Calculated properties

With HSE06 hybrid DFT, we obtain for the (100) surface plane of SrMnO(BO3) (space group Pnma, No. 62) (outermost layer O, subsurface B, from the bulk band edges) an ionization energy of 6.53 eV.
Calculations on the Ba2Sb2O2Se3 (31-1) surface (space group C2/m, No. 12) (outermost layer O, subsurface Se, from the bulk band edges) with r2SCAN+rVV10 yield an ionization energy of 3.98 eV.